formula & symmetry & case & method & remark & result \\
\hline
In$_3$Sc$_6$PN$_2$ & C2/m, #12 & - & PBEsol & without LO-TO splitting & highest-frequency Γ mode without LO–TO splitting 456 cm⁻¹ \\
La6Cu3Ni & Amm2 & -0.5% uniaxial strain along [010] & HSE12s+SOC & - & mean atomic volume 27.6 Å³ per atom \\
WNb$_4$ & R-3m, #166 & - & r2SCAN & - & density of states within about 0.2 eV of the Fermi energy 1.087 states/eV per atom \\
Pt$_2$Sn$_2$S$_7$Te & Cm, #8 & +5.4% shear, axes [001] and [010] & r2SCAN & - & elastic strain energy 4.823 meV/atom; shearing stress 1.224 GPa \\